## hexagonal Ni₆ZrHf (P6₃/mmc)
DFT-r2SCAN results
unscreened plasma energy of free electrons: 2.46 eV
least unscreened plasma energy over polarisations: 2.37 eV
lowest plasmon: 10.17 eV
sunlight absorbed by an opaque piece: 41 %
daylight through a 10 nm film: 10 %
width of hyperbolic range: 0.00 eV

## tetragonal V₂TaSb (P4₂/mmc)
DFT-r2SCAN results
interband ε2 (0.5 eV): 72
interband ε2 (0.75 eV): 54
interband ε2 (1 eV): 47
interband ε2 (1.25 eV): 37
interband ε2 (1.5 eV): 36
interband ε2 (2 eV): 32

## monoclinic Ce₃Sb₂N₂ (C2/m)
DFT-r2SCAN results
quadrupole coupling size (N): 0.215 MHz
highest NQR line (N): 0.185 MHz

## LaCoGe2 (Cmmm)
DFT-r2SCAN results
states at the Fermi level: 0.38 per eV per atom

## monoclinic C₇H₅ONS (P2₁)
r2SCAN+rVV10 shifted to the HSE06 gap results
onset of direct absorption at 1 per μm: 4.32 eV
calculated onset above band gap: 0.24 eV
onset of direct absorption at 10 per μm: 4.32 eV
direct absorption at 589 nm: 0.00 per μm
efficiency of an ideal solar cell 0.5 μm thick by direct absorption: 0.0 %

## monoclinic Ga₂Cu₃Ni (C2/m)
DFT-r2SCAN results
reflectance (450 nm): 54 %
reflectance (550 nm): 57 %
reflectance (633 nm): 58 %
reflectance (650 nm): 59 %

## monoclinic Np₃CdK₂O₁₂ (C2/m)
DFT-r2SCAN results
energy above hull: 86 meV/atom
cohesive energy: 5.28 eV/atom
density: 5.41 g/cm³
formation energy with spin-orbit coupling: -2.563 eV/atom

## cubic AlRuCrHf (F4̄3m)
DFT-r2SCAN results
elastic constant (C11): 284 GPa
elastic constant (C12): 111 GPa
elastic constant (C44): 122 GPa

## tetragonal Bi₄Pt₃RhBa₂ (P4̄m2)
r2SCAN+rVV10 results
plasma frequency: 3.87 eV
rms Fermi velocity: 5.01 ×10⁵ m/s
resistivity times mean free path: 17.9 ×10⁻¹⁶ Ω m²
lowest plasma frequency: 1.99 eV
highest plasma frequency: 4.53 eV
resistivity times mean free path along best axis: 13.1 ×10⁻¹⁶ Ω m²

## tetragonal Al₃HfSc₄ (P4/mmm)
DFT-r2SCAN results
absorption of a small sphere in water (400 to 700 nm): 15 μm²/μm³
absorption of a small sphere in water (700 to 1350 nm): 4.5 μm²/μm³

## trigonal LaGeTeO₆ (P312)
DFT-r2SCAN results
bulk modulus: 142 GPa

## monoclinic TaRbOBr₄ (C2)
r2SCAN+rVV10 shifted to the HSE06 gap results
onset of direct absorption at 1 per μm: 3.39 eV
calculated onset above band gap: 0.10 eV
onset of direct absorption at 10 per μm: 3.55 eV
direct absorption at 589 nm: 0.00 per μm
efficiency of an ideal solar cell 0.5 μm thick by direct absorption: 1.8 %

## tetragonal CdAg₂O₄ (I4₁/a)
r2SCAN shifted to the HSE06 gap results
refractive index at 589 nm (across c): 3.07
refractive index at 589 nm (along c): 3.47

## monoclinic GdSrF₅ (C2/c)
DFT-r2SCAN results
distance to the next conduction band of its spin: 0.00 eV
hole mass: 12 m_e
hole density of states mass: 8.4 m_e
effective density of valence states at 300 K: 6.2e+20 per cm³
distance to the next valence band of its spin: 0.03 eV

## C22H12N4 (P-1)
r2SCAN + spin-orbit coupling results
valence spin splitting: 0.00 meV
valence spin splitting coefficient α: 0.00 eV Å
conduction spin splitting: 0.00 meV
conduction spin splitting coefficient α: 0.00 eV Å

## monoclinic SnInPt₂Ca (P2₁/m)
DFT-r2SCAN results
resistivity times mean free path along worst axis: 23.8 ×10⁻¹⁶ Ω m²

## orthorhombic C₂H₅ClZn (Pbca)
r2SCAN+rVV10 results
electron effective mass: 0.98 m_e

## Y3NiGa5 (P-62m)
DFT-r2SCAN results
mean Bader charge (Y): 1.57 e
mean Bader charge (Ni): -0.87 e
mean Bader charge (Ga): -0.77 e

## full-Heusler Co₂ScGe
DFT-r2SCAN results
magnetic moment: 0.00 μB/atom

## orthorhombic CoZrSi (Pnma)
DFT-r2SCAN results
magnetisation: 0.21 T
spin polarisation at Fermi level: 15 %

## triclinic C₅H₁₁O₆P (P1̄)
r2SCAN+rVV10 results
field gradient Vzz (P): -4.19 ×10²¹ V/m²
field gradient's asymmetry (P): 0.60

## monoclinic ThFr₂O₃ (C2/m)
DFT-r2SCAN results
electron effective mass: 0.37 m_e

## monoclinic MoPdAgO₅ (C2/c)
DFT-r2SCAN results
electrons per atom (filled shells, O 2p): 4.8
band centre from the Fermi level (filled shells, O 2p): -3.81 eV

## V10Ga6N (P-31m)
DFT-r2SCAN results
resistivity times mean free path along worst axis: 48.0 ×10⁻¹⁶ Ω m²
spin polarisation of current: -4 %